First-principles data

ordered PdGe<sub>0.5</sub>Si<sub>0.5</sub> (No. 11), +2.4% biaxial strain in the (001) plane, other dimensions held; optB88-vdW; density of states within about 0.2 eV of the Fermi level: 0.255 states/eV per atom
ThCr2Si2-type LaPd<sub>2</sub>As<sub>2</sub>, +3% biaxial strain in the (001) plane; GGA-PBEsol; density of states within about 0.2 eV of the Fermi level: 0.325 states/eV per atom; energy relative to the unstrained cell: 12.27 meV/atom; mean in-plane stress, positive in tension: 3.326 GPa
InBSb2 (P3m1), at 1.5 GPa; GGA-PBEsol; density of states within about 0.2 eV of the Fermi level: 0.262 states/eV per atom; mean Fermi velocity: 5.235 10⁵ m/s
CeHf<sub>3</sub>Si<sub>4</sub> (No. 6), +1% uniaxial strain along [100]; r2SCAN+rVV10 (remark: doubtful); density of states within about 0.2 eV of the Fermi level: 0.600 states/eV per atom
La<sub>2</sub>Lu<sub>2</sub>Si<sub>3</sub> (No. 187), at 1.5 GPa; GGA-PBE; density of states within about 0.2 eV of the Fermi level: 1.072 states/eV per atom
Fe5Pt2Ni3 (P2/m); GGA-PBE; density of states within about 0.2 eV of the Fermi level: 0.629 states/eV per atom; spin polarisation near the Fermi level: -37.91 %; largest spin moment on one atom: 2.676 μB
ordered Zr<sub>0.5</sub>Ti<sub>0.5</sub>Si (No. 47), at 2 GPa; GGA-PBE (remark: doubtful: the k-mesh, or the interpolation on it, may be too coarse); density of states within about 0.2 eV of the Fermi level: 0.497 states/eV per atom; mean Fermi velocity: 4.807 10⁵ m/s
L21 Co<sub>2</sub>FeAl, +0.5% uniaxial strain along [001]; vdW-DF-cx (remark: doubtful); density of states within about 0.2 eV of the Fermi level: 0.276 states/eV per atom; spin polarisation near the Fermi level: 60.44 %
PbHgTe2 (R-3m), at 4 GPa; GGA-PBE; density of states within about 0.2 eV of the Fermi level: 0.346 states/eV per atom; mean Fermi velocity: 7.093 10⁵ m/s
CaLaCo<sub>2</sub>O<sub>6</sub> (No. 225); GGA-PBEsol; density of states within about 0.2 eV of the Fermi level: 0.873 states/eV per atom; spin polarisation near the Fermi level: -82.35 %; largest spin moment on one atom: 1.569 μB
PdAuAgSb (R-3m), at 5 GPa; GGA-PBE; density of states within about 0.2 eV of the Fermi level: 0.307 states/eV per atom
ZrTaSiGe (No. 31); GGA-PBE; density of states within about 0.2 eV of the Fermi level: 0.448 states/eV per atom
Ge<sub>2</sub>Sc<sub>2</sub>Te<sub>5</sub> (No. 160), at 1.5 GPa; rev-vdW-DF2; density of states within about 0.2 eV of the Fermi level: 0.210 states/eV per atom
PtNiGeSi (No. 31), +1.6% uniaxial strain along [001], other dimensions held; GGA-PBE; density of states within about 0.2 eV of the Fermi level: 0.282 states/eV per atom
ordered Ta<sub>0.4</sub>Nb<sub>0.6</sub>C (No. 166); r²SCAN; density of states within about 0.2 eV of the Fermi level: 0.357 states/eV per atom
Cs (No. 229); r2SCAN+rVV10; density of states within about 0.2 eV of the Fermi level: 1.177 states/eV per atom; mean Fermi velocity: 6.179 10⁵ m/s
Pd2Si (P63/mmc); GGA-PBEsol; density of states within about 0.2 eV of the Fermi level: 0.459 states/eV per atom
TiMoRu2 (P4/mmm), +2% uniaxial strain along [001]; AM05; density of states within about 0.2 eV of the Fermi level: 0.770 states/eV per atom; mean Fermi velocity: 4.409 10⁵ m/s
1T-TiTe2 (P-3m1), +1% biaxial strain in the (0001) plane; DFT-LDA; density of states within about 0.2 eV of the Fermi level: 0.485 states/eV per atom; mean Fermi velocity: 4.310 10⁵ m/s; energy relative to the unstrained cell: 1.757 meV/atom; mean in-plane stress, positive in tension: 1.113 GPa
Ac2ZnPb (Fm-3m); GGA-PBEsol; density of states within about 0.2 eV of the Fermi level: 0.957 states/eV per atom; mean Fermi velocity: 3.551 10⁵ m/s; shear modulus (Hill average): 15.65 GPa; Young's modulus (Hill average): 42.24 GPa; elastic constant C11: 58.79 GPa; elastic constant C12: 40.71 GPa
YAlPb (No. 63); WC; density of states within about 0.2 eV of the Fermi level: 0.407 states/eV per atom
AgInSn (No. 8); GGA-PBEsol (remark: doubtful); density of states within about 0.2 eV of the Fermi level: 0.350 states/eV per atom
ordered NbVW<sub>0.5</sub>Mo<sub>0.5</sub> (No. 12); GGA-PBE; density of states within about 0.2 eV of the Fermi level: 0.500 states/eV per atom; shear modulus (Hill average): 77.47 GPa; Young's modulus (Hill average): 207.1 GPa
FePt<sub>2</sub>Ni (No. 123), +0.75% shear strain between [100] and [001]; GGA-PBE; density of states within about 0.2 eV of the Fermi level: 0.812 states/eV per atom; mean Fermi velocity: 3.599 10⁵ m/s; spin polarisation near the Fermi level: -54.49 %; largest spin moment on one atom: 3.144 μB; energy relative to the unstrained cell: 0.252 meV/atom; shear stress: 0.809 GPa
TiMo (R-3m); revTPSS; density of states within about 0.2 eV of the Fermi level: 1.235 states/eV per atom; mean Fermi velocity: 4.130 10⁵ m/s
NbCr2MoN4 (Pmm2); r²SCAN; density of states within about 0.2 eV of the Fermi level: 0.480 states/eV per atom
Ru4N (Pm-3m), on the lattice of Fe4N; GGA-PBE; density of states within about 0.2 eV of the Fermi level: 0.857 states/eV per atom
SrRuO3 (I4/mcm), +2% uniaxial strain along [110]; GGA-PBE; density of states within about 0.2 eV of the Fermi level: 0.466 states/eV per atom; spin polarisation near the Fermi level: -34.02 %; largest spin moment on one atom: 1.299 μB; energy relative to the unstrained cell: 3.312 meV/atom; uniaxial stress, positive in tension: 4.297 GPa; vs experimental value: unstrained SrRuO3 (perovskite, Pnma): ordered moment 1.4 μB (for Ru, neutron diffraction)
NbTi<sub>3</sub>Si<sub>2</sub>Ge<sub>2</sub> (No. 47), -1% uniaxial strain along [001]; DFT-LDA; density of states within about 0.2 eV of the Fermi level: 0.599 states/eV per atom; energy relative to the unstrained cell: 0.602 meV/atom; uniaxial stress, positive in tension: -1.402 GPa
CeMg (No. 221), +0.8% uniaxial strain along [001]; PW91 (remark: doubtful); density of states within about 0.2 eV of the Fermi level: 3.446 states/eV per atom
Au<sub>2</sub>InSnSb<sub>2</sub> (No. 160); PBE+D3(BJ); density of states within about 0.2 eV of the Fermi level: 0.434 states/eV per atom
Ru2Pt (C2/m), +6.75% shear strain between [001] and [010]; GGA-PBE; density of states within about 0.2 eV of the Fermi level: 0.941 states/eV per atom